First-principles data

crystal, symmetry, system, theory, result
SrLaCu₂As₂, P-3m1, -, SCAN, electronic DOS in a window of about ±0.2 eV centered on the Fermi energy 0.316 states/eV per atom
Ga₂NAs, R3m, at p = 12 GPa, mBEEF, electronic DOS in a window of about ±0.2 eV centered on the Fermi energy 0.101 states/eV per atom
CoPd₅, Cmmm, -, optB86b-vdW+SOC, electronic DOS in a window of about ±0.2 eV centered on the Fermi energy 1.477 states/eV per atom; largest on-site spin moment 2.095 μB; maximum magnitude of the site-projected orbital moment 0.133 μB
Hf₂InN, R-3m, -, DFT (PBEsol), electronic DOS in a window of about ±0.2 eV centered on the Fermi energy 0.372 states/eV per atom; mean Fermi velocity ⟨vF⟩ 4.417 10⁵ m/s; isotropic shear modulus μ (Hill approximation) 87.47 GPa; E_Hill 220.6 GPa; direction-averaged ωp 4.128 eV; intraband plasma energy for polarisation parallel to the basal plane 4.188 eV
NiAl3, Cmcm, -, BLYP, electronic DOS in a window of about ±0.2 eV centered on the Fermi energy 0.294 states/eV per atom
Ni3Ga2Ge, P-3m1, -, DFT (PBEsol), electronic DOS in a window of about ±0.2 eV centered on the Fermi energy 0.343 states/eV per atom; isotropic shear modulus μ (Hill approximation) 39.70 GPa; E_Hill 110.5 GPa; C11 236.3 GPa; C12 143.5 GPa; C13 127.2 GPa
WC-type TaC, P-6m2, -, rSCAN, electronic DOS in a window of about ±0.2 eV centered on the Fermi energy 0.799 states/eV per atom; mean Fermi velocity ⟨vF⟩ 3.752 10⁵ m/s
Ag₅Cu₃, P4/mmm, under uniaxial strain of +0.75% in the [110] direction, r²SCAN+D4, "electronic DOS in a window of about ±0.2 eV centered on the Fermi energy 0.265 states/eV per atom; E_strain 0.138 meV per atom; uniaxial stress (+ tensile, − compressive) 0.519 GPa"
HfSnS2Se2, Cm, "-4.5% uniaxial strain along [001], other dimensions held", GAM, electronic DOS in a window of about ±0.2 eV centered on the Fermi energy 0.088 states/eV per atom
NbPt, Amm2, "uniaxial ε_[001] = +1%, ε⊥ = 0", DFT (r2SCAN), electronic DOS in a window of about ±0.2 eV centered on the Fermi energy 0.849 states/eV per atom
Hf₃In₂Al, P4/mmm, -, rev-vdW-DF2, electronic DOS in a window of about ±0.2 eV centered on the Fermi energy 0.690 states/eV per atom
Hf₃ZrN₄, Pmmm, -, r²SCAN+rVV10, electronic DOS in a window of about ±0.2 eV centered on the Fermi energy 0.297 states/eV per atom
ZnCu2, Fd-3m, -, LDA+SOC, electronic DOS in a window of about ±0.2 eV centered on the Fermi energy 0.364 states/eV per atom
SrPt₃Tl₂, P6/mmm, -, optB88-vdW, electronic DOS in a window of about ±0.2 eV centered on the Fermi energy 0.301 states/eV per atom
TiTe₂, P6₃mc, "under biaxial strain of +4.5% in the (0001) plane, other dimensions fixed", v2-sregTM, electronic DOS in a window of about ±0.2 eV centered on the Fermi energy 0.518 states/eV per atom
Y2Ga3Al3, Pmmm, -, LDA (VWN), electronic DOS in a window of about ±0.2 eV centered on the Fermi energy 0.398 states/eV per atom